DFT results

[r2SCAN] ullmannite (nickel antimonide sulfide): bulk modulus B = 102 GPa
[r2SCAN+U+rVV10 shifted to the HSE06 gap] trigonal NiTcI6 (No. 162): no(589 nm) = 3.56, refractive index nc at 589 nm = 4.56
[r2SCAN] Nb2Ni3Si (P63/mmc): CIE L* = 80, color coordinate a* = 2, b* (CIELAB color) = 0.00, CIELAB chroma C* = 2
[r2SCAN] MgPt3In2 (P2/m): principal EFG component Vzz at the Mg site = 0.46 ×10²¹ V/m², (Vxx − Vyy)/Vzz at the Mg site = 0.63, magnitude of e²qQ/h at the Mg site = 2.20 MHz, highest ν_NQR(Mg) = 0.620 MHz
[r2SCAN] trigonal Mn12N5 (No. 162): V/N = 11 Å³ per atom
[r2SCAN+U] triclinic Fe5W(PO4)6 (No. 1): theoretical VBM–CBM gap = 1.6 eV
[r2SCAN+U] trigonal TlMgNpBr6 (No. 163): ΔHf = -1.6 eV/atom
[r2SCAN shifted to the HSE06 gap] monoclinic ordered CuIn0.5Al0.5SeS (No. 5): theoretical absorption onset relative to the band gap = 0.04 eV, direct-transition absorption onset at α = 10 × 10⁴ cm⁻¹ = 2.83 eV, direct absorption coefficient at 589 nm = 4.2 per μm, ideal solar cell efficiency η (thickness L = 0.5 μm, direct absorption) = 26.6 %
[r2SCAN] tetragonal Hf2TiAuC (No. 123): reflectivity at 450 nm = 54 %, reflectivity at 550 nm = 47 %, reflectivity at 633 nm = 48 %, reflectivity at 650 nm = 49 %
[r2SCAN+rVV10] triclinic AlCl4 (No. 2): hole effective mass at 18° from the normal to the ac plane = 1.7 mₑ, valence-band hole effective mass at an angle of 18° to a = 4.3 mₑ, hole effective mass perpendicular to the ab plane = 14 mₑ
[r2SCAN] monoclinic Na2ScPaSe4 (No. 10): Sc 3d orbital occupancy per atom = 1.7, Pa 6d orbital occupancy per atom = 2.6, Pa 5f orbital occupancy per atom = 1.8, centroid of the occupied Pa 5f PDOS (EF = 0) = -1.21 eV, Se 4p orbital occupancy per atom = 4.7, centroid of the occupied Se 4p PDOS (EF = 0) = -3.85 eV
[r2SCAN+rVV10] tetragonal CsAmS4 (No. 125): minimum S–S interatomic distance = 2.09 Å, minimum Am–S interatomic distance = 2.90 Å, minimum Cs–S interatomic distance = 3.57 Å